Calculated properties

HSE06 run on O55 P7 Pb21 Te1 V7 (R3) finished: calculated energy band gap = 3.32 eV
r²SCAN run on Hf3 N6 Si2 (R-3m) finished: D_calc = 9.56 g/cm3, energy relative to competing phases = 162 meV/atom, cohesive energy (E_coh) = 6.68 eV/atom, DOS(EF) = 0.17 per eV per atom
r²SCAN run on Mg1 N6 Ta5(0001) slab (P63/mmc) finished: work function φ = 3.26 eV
r²SCAN run on As2 Pa1 Y1 (I41/amd) (remark: the magnetic order is undecided) finished: maximum magnetic moment on an individual atom = 0.69 μ_B, magnetic polarization J = 0.11 T, modulus of the electron spin polarization P(EF) = 47 %, energy by which FM order is favored over the best competing order = 0.0 meV per magnetic atom
r²SCAN run on Pt1 Zn3 (Pm-3n) finished: D_calc = 11.30 g/cm3, energy relative to competing phases = 11 meV/atom, cohesive energy (E_coh) = 2.95 eV/atom, DOS(EF) = 0.20 per eV per atom
HSE06 run on Cu2 O3 Si1 (C2/c) finished: calculated smallest direct gap = 3.31 eV
r2SCAN, from the Fermi surface run on half-Heusler NbCoSb (F-43m) finished: average plasma frequency = 3.02 eV
G0W0 with spin-orbit coupling run on Li2 O4 Te1 (P21/c) finished: calculated energy band gap = 4.85 eV